DFT results

Within RPBE//r2SCAN+rVV10, the reaction O-Ta(NMe2)4* + O3 → O-Ta(NMe2)3(NMeCH2-OOOH)* (oxidant's insertion; following O-H* + Ta(NMe2)5 → O-Ta(NMe2)4* + HNMe2; the grafted Ta is bonded to one O of the surface) on α-cristobalite SiO2(101) surface with a single-silanol density of 4.9 nm⁻² (1.63 nm² cell) (remark: not checked against measurements) is found to have an energy change on going from the separated reactants to the product of -1.32 eV.
the reaction SiH3CH3* → SiH2CH3* + H* on Ni/Si-terminated NiSi(111) precovered with 1.9 Me-amd per nm² (1.54 nm² cell, Me-amd: N,N'-dimethylacetamidinate) was studied in RPBE//rev-vdW-DF2 (remark: not checked against measurements; the layer rearranges into a higher form than its reference, and a lower one may exist; the search may have missed a lower arrangement of the layer), where its ΔE of reaction with adsorbates at infinite separation equals -1.24 eV.